[PBEsol on HSE06 geometries] monoclinic zirconium dioxide, silicon–niobium defect pair (Si_Zr–Nb_Zr), charge 0, spin 1/2, about C1 symmetry, nucleus: O with 1 Nb at 2.00 Å and 2 Zr at 2.11 to 2.19 Å, 2.0 Å from the atom with the most spin: ¹⁷O isotropic hyperfine coupling constant = 3.38 MHz, electron–nuclear dipolar coupling constant T for ¹⁷O (A∥ = A_iso + 2T) = -3.98 MHz, ¹⁷O quadrupole coupling constant = -1.39 MHz, integrated spin magnetization in the atom's Voronoi volume = 0.032 electrons
[r2SCAN on HSE06 geometries] alpha-aluminum oxide, substitutional osmium on the aluminum site, charge +3, spin 1, about C1 symmetry, nucleus: O with 3 Al at 1.92 to 2.13 Å and 1 Os at 1.96 Å, 1.96 Å from the atom with the most spin (remark: in a test radical the isotropic part was over 25% off the all-electron value): ¹⁷O isotropic hyperfine coupling constant = -6.53 MHz, electron–nuclear dipolar coupling constant T for ¹⁷O (A∥ = A_iso + 2T) = 3.82 MHz
[PBEsol on HSE06 geometries] HfO2 (space group Pca21), Sc on Hf's site next to Ta on Hf's site, charge -1, spin 1/2, about C1 symmetry, nucleus: O with 1 Ta at 2.13 Å and 3 Hf at 2.13 to 2.24 Å, 2.13 Å from the atom with the most spin (remark: the electron may be partly the host's own): ¹⁷O isotropic hyperfine coupling constant = 1.55 MHz, electron–nuclear dipolar coupling constant T for ¹⁷O (A∥ = A_iso + 2T) = -3.31 MHz, ¹⁷O quadrupole coupling constant = 0.94 MHz, integrated spin magnetization in the atom's Voronoi volume = 0.040 electrons